Simulation summary

transition state for S diffusion into Sc-terminated ScSi(010), axes c < a < b, 1.7 S atoms/nm², between its most stable site on the surface and that up to 2.15 Å deep; rev-vdW-DF2 (remark: run without spin, though it may be magnetic; a whole plane shifted sideways, so it may depend on the slab's size; the saddle leads to a state with a displaced host atom); S local-mode frequency, lower of two normal to the migration path, host frozen: 332 cm⁻¹; S local vibrational mode (LVM) frequency, higher of two normal to the migration path, host frozen: 339 cm⁻¹
Ta diffusion along the Σ11 (113)[1-10] symmetric tilt grain boundary in fcc Ir; DFT-r2SCAN (remark: this method missed its lab check); energy of substitutional Ta relative to the lowest-energy Ta configuration there: 0.00 eV; energy of the Ta–vacancy pair on the Ir lattice sites above the Ta ground-state configuration there: 1.30 eV
reaction of adsorbed MoBr4 with adsorbed SiCl3 to adsorbed MoBr3 and adsorbed SiBrCl3 on Si-terminated hexagonal MoSi2(10-11); RPBE//rev-vdW-DF2 (remark: this method puts whole depositions too far uphill; the surface itself rearranges); energy of reaction with all species adsorbed separately: -0.11 eV
cleavage of the Ga–N bond by aqueous F⁻ in the Ga(OH)F(H2O)-NHGa(OH)2(H2O) cluster model of GaN, pathway with the entering group first bound to the metal, at 1 M etchant with 3 more explicit waters; ωB97M-V/C-PCM//B3LYP-D4 (remark: this method missed its lab check; includes the metal's uptake of water; the metal may hold too few waters; forms with a further bridge, which can be much lower, were left out); G_rel of the reactant complex (RC) at 25 °C, with the infinitely separated reactants set to zero: 0.2 kJ mol⁻¹; ΔG of TS1 for Ga-F bond formation at 25 °C with respect to the separate reactants: 12.8 kJ mol⁻¹; Gibbs energy with respect to the infinitely separated reactants of the intermediate with the bond intact and a new group other than water coordinated to the metal at 25 °C: -21.8 kJ mol⁻¹; G(TS2) − G(separated reactants) for the Ga–N bond-breaking step at 25 °C: 18.0 kJ mol⁻¹; G(product complex) − G(separated reactants) at 25 °C: -40.1 kJ mol⁻¹
fluorosilicate glass (SiOF) with 7% F (modelled as Si36F8O68), reaction Si-F + H2S → Si-SH + HF of one molecule with one Si-F bond, at one 1.58 Å bond picked as typical, with the attacked Si bonded to F at 1.58, O at 1.60, O at 1.60 and O at 1.62 Å, and the leaving F to 1 Si; r2SCAN+rVV10 (remark: the glass is a bond-switching model); change in zero-point energy on forming the prereaction complex from the gas-phase molecule and the empty glass: 0.05 eV; transition-state ΔZPE with respect to the free molecule and the bare glass: -0.01 eV; reaction zero-point correction ΔZPE (vs. free gas and empty glass, by-product outgassed): 0.03 eV
C-type Y2O3, O–H defect pair (O_{i}–H_{i}), charge 0, spin 1/2, about C1 symmetry, nucleus: Y with 6 O at 2.25 to 2.30 Å, 4.18 Å from the atom with the most spin; r2SCAN on HSE06 geometries (remark: this charge is never the stable one); spin-up minus spin-down electron count in the atom's Voronoi cell: 0.005 electrons
the product complex of the gas-phase protolysis Rh(C2H4)2Cp + CH3CH2OH → Rh(CH3CH2O)(C2H4)2 + CpH, singlet; PBE0-D3(BJ)//ωB97X-D3(BJ) (remark: not checked against measurements); enthalpy at 298 K with respect to the infinitely separated reactants: 104.0 kJ mol⁻¹
defect complex of Ge_Ga and H near the interface of amorphous HfO2 on amorphous InGaZnO4, 2.9 Å into the a-InGaZnO4 from interface 1; HISS (remark: one site in one model; one charge is only metastable; the glass itself may hold the carrier; includes a wider rearrangement of the stack; the same calculation in HSE06 missed its lab check); (+2/+1) charge transition level above the VBM of amorphous InGaZnO4: 3.91 eV
Mg/Nb co-doped orthorhombic Pbcn HfO2 with 3.12% Mg and 6.25% Nb on the cation sites, 0 GPa, Hf29Nb2MgO64 quasirandom supercell, single configuration; HSE06 on r2SCAN+rVV10 geometries (remark: not checked against measurements); ΔE vs. Pca2_1: -14.7 meV per formula unit
Si dangling bond back-bonded to three Si atoms near the SiO2/Si(001) interface (model 3), 0.8 Å into the Si from interface 2, total charge 0, reaction: Si• + HF → Si-F + H; RPBE (remark: one path at one site in one model; the released atom ends up bonded, not free; not checked against measurements); initial-state energy, EIS, with the lone neutral dangling bond and HF in the gas phase as the energy zero: 0.38 eV; ETS relative to neutral DB + HF(g): 1.30 eV
amorphous oxide with a metal composition of In:Ga:Zn = 2:3:1, O atom (bonded to 2 In and 2 Ga; to 2 In, 1 Ga and 1 Zn without the defect; 2.57 Å from the defect) at interstitial H (charge -1; as H on metal; nearest metals In at 1.8 Å, Zn at 1.9 Å, Ga at 2.3 Å, In at 2.6 Å and In at 3.5 Å); HSE06 on r2SCAN geometries (remark: such values missed their lab check; a learned potential made the glass; usually not the lowest form at this charge; includes a lasting rearrangement of the glass); C_Q(¹⁷O): -2.47 MHz
second transition structure in the aqueous cleavage of the silicon-silicon bond of Si(SiH3)F2-SiH3 (a cluster model of silicon) by OH⁻, 4 further explicit waters, etchant at 1 mol/L, associative path; at this point: Si-Si breaks and H transfer; ωB97M-V/SMD//B3LYP-D4; Wiberg bond order (WBO) of the silicon–silicon bond to the leaving group: 0.14; IAO net charge q(Si) of the central atom: 1.58 e; IAO charge on the leaving Si: -0.27 e
CH3C(CH)N on Co/Si-terminated CoSi2(110); optB88-vdW//rev-vdW-DF2 (remark: the same calculation in rev-vdW-DF2 missed its lab check); energy of formation from CH4(g), NH3(g) and H2(g): 2.16 eV
AlN, Zr–Zr defect pair (Zr_{Al}–Zr_{Al}), charge -1, spin 1/2, about Cs symmetry, nucleus: Al with 4 N at 1.80 to 1.92 Å, 3.2 Å from the atom with the most spin, mean of 2 alike; PBEsol on HSE06 geometries (remark: the isotropic part lacks core polarization); isotropic component of the aluminum-27 hyperfine interaction: 22.3 MHz; axial part b of the aluminum-27 hyperfine interaction (A∥ = A_iso + 2b): 1.39 MHz
gas-phase oxidative addition of GeH4 to RhCl(CO)2 to form RhH(GeH3)Cl(CO)2; transition-state theory with Eckart tunneling on PW6B95-D3(BJ)//ωB97X-D3(BJ) (remark: the same calculation in ωB97M-V missed its lab check on rates; in ωB97M-V at 300 °C it's limited by collisions, so only an upper bound; overstated, as the saddle lies below the reactants; may be far slower at low pressure); log10 k at 100 °C (high-pressure limit, k in cm³ molecule⁻¹ s⁻¹): -9.5; log10 k at 200 °C (high-pressure limit, k in cm³ molecule⁻¹ s⁻¹): -9.5; log10 k at 300 °C (high-pressure limit, k in cm³ molecule⁻¹ s⁻¹): -9.4; log10 k at 400 °C (high-pressure limit, k in cm³ molecule⁻¹ s⁻¹): -9.5
monoclinic HfO2, vacancy–Y defect pair (V_{O}–Y_{Hf}), O site with 3 Hf ligands, mean bond length 2.08 Å, net spin moment 0 μB when the charge is +1 and 1 μB when it is 0, metastable geometry at charge 0; DFT-r2SCAN (remark: this method missed its lab check); (+/0) defect level above the top of the valence band: 3.11 eV; (+/0) defect level below the bottom of the conduction band: 1.48 eV
MgO, vacancy–C defect pair (V_{O}–C_{O}), lowest-energy structure on the migration pathway; DFT-HSE06 (remark: a rival form or path lies close; not checked against measurements); relaxation volume at charge -2, Fermi level at the top of the valence band: 17.6 Å^3; defect relaxation volume in charge state -2 at EF = E_CBM: -3.1 Å^3
ordered inverse spinel SnZn2O4 (space group P4122), As at the O position, site 8d, coordination Zn ×3, Sn ×1, d_avg = 2.04 Å; DFT-r2SCAN; Bader charge on As for defect charge state q = +5: 1.77 e; Bader charge on As for defect charge state q = +3: 0.79 e; Bader charge on As for defect charge state q = +2: 0.25 e; Bader charge on As for defect charge state q = 0: -0.56 e; Bader charge on As for defect charge state q = -1: -0.84 e
clean GaN(10-10) surface, ordered monolayer of the phosphonic acid C12H24F3O3P (R-PO(OH)2 → RPO3H* + H*, R = 12,12,12-trifluorododecyl, H* on a surface anion), 2.43 molecules per square nanometre, with 2 in the computational cell; rev-vdW-DF2 (remark: not checked against measurements; protons moved, so the layer isn't quite the equation's product); reaction energy per molecule relative to the uncoated surface and gas-phase molecules (negative = favorable): -5.98 eV; ΔE_rxn per unit area (vs uncoated surface + gas, negative if exothermic): -14.5 eV/nm²
CHCCHCC on Al/Co-terminated CoAl(110) with 14.3 preadsorbed Al atoms/nm², surface cell area 0.91 nm²; rev-vdW-DF2 (remark: this method missed its lab check on clean surfaces; the surface itself rearranges); formation energy referenced to gas-phase CH4 and H2: 7.29 eV; coverage-induced change in adsorption energy from the clean surface (positive if weaker): 1.33 eV
α-Al2O3, Ga–Cl defect pair (Ga_{Al}–Cl_{O}), charge-state-specific ground-state geometry; DD-r2SCAN (remark: not checked against measurements); lowest eigenvalue of the elastic dipole tensor in charge state -1, with the Fermi level at the VBM (positive for lattice expansion): 26.8 eV; intermediate principal value of the force dipole tensor (elastic dipole, positive for dilation of the crystal) in the -1 charge state, EF at the valence band top: 46.7 eV; highest elastic dipole principal value for the defect with charge -1, Fermi level at the top of the valence band (expansion positive): 54.4 eV
baddeleyite (ZrO2), F–F defect pair (F_{O}–F_{O}), charge +1, spin 1/2, on the O site with 3 Zr at a mean 2.09 Å and the O site with 3 Zr at a mean 2.09 Å, about C1 symmetry, nucleus: O with 4 Zr at 2.13 to 2.30 Å, 2.13 Å from the atom with the most spin; r2SCAN on HSE06 geometries; ¹⁷O NQCC: 0.51 MHz; spin-up minus spin-down electron count in the atom's Voronoi cell: 0.074 electrons
product complex of the gas-phase protolysis RuCp2 + CH3C(O)OH → Ru(CH3C(O)O)Cp + CpH, S = 0; PW6B95-D3(BJ)//ωB97X-D3(BJ) (remark: not checked against measurements); enthalpy at 298 K with respect to the infinitely separated reactants: 101.6 kJ mol⁻¹
single Al adatom on the Re(0001) surface; DFT-PBEsol (remark: the same calculation in r2SCAN+rVV10 missed its lab check on barriers); lowest-barrier direction's hop activation energy: 0.221 eV